Within PBEsol, a (010)-oriented Na3AlGeSe surface [Ima2, no. 46] (slab thickness = 6.9 Å) is found to have a VBM depth below vacuum of 2.71 eV.